Simulation summary

compound, space group, case, theory, remark, result
In7P2As4Sb, R3m, -, DFT-r2SCAN, -, lattice parameter a 4.322 angstrom; c 74.29 angstrom; crystal density 5.335 g/cm^3; mean nearest-neighbour (NN) spacing 2.623 angstrom; d_min(Sb–first shell) 2.746 angstrom; longest Sb–neighbour distance in the first coordination sphere 2.832 angstrom
SrV2O4, Cmcm, -, DFT-PBEsol, -, polycrystalline transverse sound velocity 4.014 km s⁻¹; θD from elastic constants 595.8 K
trigonal CrKRb2I6, No. 164, -, r2SCAN0, -, largest on-site spin moment 3.341 Bohr magnetons
orthorhombic BiScO4, No. 65, under biaxial strain of +1% in the (010) plane, SCAN, -, threshold energy for strong absorption (10 per micrometer) 2.329 eV; reflectance at 589 nm 19.66 %; refractive index at 589 nm 2.531; 589 nm extinction coefficient 0.366; refractive index at 193 nm 2.424; 193 nm extinction coefficient 1.505
tetragonal Hf2SiGeO8, No. 119, -, PBEsol+U, -, theoretical bandgap 4.99 eV
tetragonal ordered NbW0.25Mo0.75, No. 139, I4/mmm atomic arrangement with 50% mixed pairs, DFT-PBEsol, -, mean atomic volume 16.3 Å³ per atom
monoclinic ordered Ge0.75Si0.25, No. 12, -, DFT-PBEsol, -, hole effective mass mh* harmonically averaged over directions 0.086 m_e
kyanite (Al2SiO5), -, "ε_[100] = -2.4%, uniaxial", r2SCAN+D4, -, electron effective mass m* 0.42 m_e
orthorhombic HgBr2, No. 36, -, SevenNet-l3i5+D3(BJ) (machine-learned potential), -, lowest zone-centre optic mode frequency (negative when imaginary) 13.44 cm-1
orthorhombic ordered Ge0.4Si0.6, No. 74, -, DFT-PBEsol, doubtful: the gap is so narrow that the bands may be inverted, electron effective mass m* 0.19 m_e
rhombohedral BiAm, No. 166, -, DFT-HSE06, -, density of states within about 0.4 eV of the Fermi energy 0.785 states/eV per atom; largest on-site spin moment 6.532 Bohr magnetons
trigonal Al3ScS4F4, No. 156, -, HSEsol, doubtful, hole effective mass mh* harmonically averaged over directions 2.887 m_e
monoclinic PtCoBr6, No. 12, ferromagnetic (110) planes stacked antiferromagnetically, rVV10, -, net magnetization 0.00 μB/atom
hexagonal Al3Pt, No. 194, -, SCAN, doubtful: it includes the strain energy of another functional's geometry, formation energy -0.71 eV atom⁻¹
monoclinic Ga4In3AlP6Sb2, No. 6, -, DFT (LDA), doubtful: it includes the strain energy of another functional's geometry, formation energy -0.23 eV atom⁻¹
GdTe2, P4/nmm, "+2% uniaxial strain along [001], other dimensions held", DFT-HSE06, doubtful, density of states within about 0.2 eV of the Fermi energy 0.146 states/eV per atom